DFT results

| Compound | Symmetry | Case | Method | Remark | Result |
|---|---|---|---|---|---|
| orthorhombic MoCu$_4$Al | Cmmm | - | PBEsol | without LO-TO splitting | ω$_{max}$(Γ) 367 cm^-1 |
| tetragonal Cs$_2$PoI$_6$ | I4/m | - | PBEsol | - | crystallographic density D$_x$ 5.104 g cm⁻³; average nearest-neighbour interatomic distance 3.217 Å; lattice constant a 8.252 Å; unit cell dimension c 11.81 Å; mean distance between the cesium site and the 8 closest atoms 4.069 Å |
| monoclinic Ga$_2$Sb$_2$Te$_5$Se | Cm | on the lattice of Ga2Al2Te5Se | r2SCAN+D4+SOC | - | calculated E$_g$^dir 0.789 eV |
| tetragonal HfZrO$_4$ | P$\bar{4}$m2 | - | HSE06 | - | calculated VBM–CBM gap 5.97 eV |
| Cr6N | P-31m | - | PBEsol | without LO-TO splitting | ω$_{max}$(Γ) 691 cm^-1 |
| monoclinic Sr$_6$Te$_2$S$_3$Se | C2 | - | r2SCAN | - | hole effective mass (harmonic mean over directions) 0.512 m0; highest phonon frequency at q = 0 for the cell used in the calculation 225.6 cm^-1; mixing energy relative to Sr$_6$S$_5$Se and Sr$_6$Te$_5$Se in the C2/m structure 40.26 meV per atom |
| In2Al3As2Sb3 | R3m | - | HSE06 | - | calculated VBM–CBM gap 0.26 eV |
| Sc2In2S | R-3m | - | HSE06 | - | formation enthalpy -1.00 eV atom⁻¹ |